TiNbSi4 (space group F222), -1.2% uniaxial strain along [010] / LDA / calculated band gap E_g: 0.00 eV
tetragonal MgFeMnV (space group P4/nmm) / PBEsol+SOC (remark: doubtful) / magnetic moment per atom: 0.86 μB/atom
rhombohedral ZrAl2BaO6 (space group R32) / rigid-ion Morse (force field) / average volume per atom: 10.9 Å^3/atom
L12 Fe3Ge / MVS / magnetic moment per atom: 1.95 μB/atom [measured: saturation moment per atom = 1.65 μB (cubic)]
hexagonal Bi5Ti3In (space group P6/mmm) / PET-OMat-S (machine-learned potential) / ΔH_f: -0.10 eV per atom
tetragonal In3P2Sb (space group I4/mmm), under 1 GPa pressure / r2SCAN+SOC / average volume per atom: 23.1 Å^3/atom
Lu6WO12 (space group R-3) / r²SCAN / ΔH_f: -3.63 eV per atom
Nb2Mo5 (space group C2/m) / r²SCAN / length of lattice vector a: 10.11 Å / b-axis length: 3.190 Å / c: 7.123 Å / crystal density: 9.724 g/cm³ / average nearest-neighbor distance ⟨d_NN⟩: 2.738 Å / interaxial angle β in the conventional cell: 98.10 deg
monoclinic C8H20AsLiO4 (space group C2/c), under 6 GPa pressure / LDA+SOC / largest on-site spin moment: 0.691 μB / maximum magnitude of the site-projected orbital moment: 0.016 μB
NpTeO5, 2D form / HSE06 / CBM depth below vacuum: 4.43 eV
rhombohedral Co3MnY2 (space group R-3m) / MS2 (remark: doubtful) / average volume per atom: 15.7 Å^3/atom
cubic Cu2Pd6B (space group Fm-3m) / GGA-PBEsol / average volume per atom: 13.5 Å^3/atom